1. hexagonal La5Sb4P (P6_3/mmc): r2SCAN+rVV10 magnetic moment 0.00 μB/atom
2. rhombohedral MnZn2Ga2P4 (R3m): r2SCAN+rVV10 volume 18.8 Å³/atom
3. orthorhombic ZnCr4N3 (Cmcm): DFT (r2SCAN) magnetic moment 0.00 μB/atom
4. LiMnOs3 (P-3m1): DFT (r2SCAN) (remark: the magnetic order is undecided) largest atomic moment 3.82 μB, magnetisation 0.00 T, size of the spin polarisation at Fermi level 0.00 %, lead of parallel spins over the best other order -53 meV per magnetic atom
5. orthorhombic NiFe2O4 (Ima2): hybrid DFT (HSE06) largest atomic moment 4.01 μB, magnetisation 0.00 T, lead of parallel spins over the best other order -180 meV per magnetic atom [measured: NiFe2O4 (inverse spinel, Fd-3m): ordered moment = 4.86 μB (for Fe, tetrahedral A site, neutron diffraction); NiFe2O4 (spinel, Fd-3m): saturation magnetisation = 0.34 T (293 K)]
6. tetragonal LiYF4 (I4_1/a): QSGW with the vertex band gap by QSGW with the vertex 14.24 eV, least direct gap by QSGW with the vertex 14.24 eV [measured: band gap = 10.3 eV (scheelite, single crystal), band gap = 10.0 eV (scheelite)]
7. triclinic AgTiNbO5 (P-1): DFT (r2SCAN) volume 13.4 Å³/atom
8. tetragonal La2ZnO4 (P4/nmm): DFT (r2SCAN) formation energy -3.05 eV/atom
9. orthorhombic NbO(PO4) (Pnma), (100) surface: DFT (r2SCAN) ionization potential 9.08 eV
10. rhombohedral V3Cr3Ge2 (R3m): DFT (r2SCAN) volume 13.4 Å³/atom
11. Sr2YCoO5 (Pnma): r2SCAN+U magnetic moment 0.00 μB/atom
12. FeAl4 (Pmmn), no spin: DFT (r2SCAN) computed band gap 0.00 eV